{"compound": "CrErO₄", "space_group": "I4₁22", "method": "r2SCAN+U and HSE06", "highest polar longitudinal frequency [cm-1]": 951}
{"compound": "MnSiO₃", "space_group": "C2/c", "method": "r2SCAN+U and HSE06", "highest polar longitudinal frequency [cm-1]": 1105}
{"compound": "Mn₂CaF₆", "space_group": "P4₂/mnm", "method": "r2SCAN+U and HSE06", "highest polar longitudinal frequency [cm-1]": 501}
{"compound": "Mn(H2PO4)2·2H2O", "space_group": "P21/c", "method": "r2SCAN+U+rVV10 and HSE06", "highest polar longitudinal frequency [cm-1]": 3410}
{"compound": "CaTaSbO6", "space_group": "P-31c", "method": "r²SCAN", "highest polar longitudinal frequency [cm-1]": 715}
{"compound": "elpasolite Cs2LiYCl6", "space_group": "Fm-3m", "method": "r2SCAN and r2SCAN+rVV10", "highest polar longitudinal frequency [cm-1]": 306}
{"compound": "Al₃YCaO₇", "space_group": "P2₁", "method": "r²SCAN", "highest polar longitudinal frequency [cm-1]": 940}
{"compound": "CoLaSeO₆", "space_group": "P312", "method": "r2SCAN+U", "highest polar longitudinal frequency [cm-1]": 743}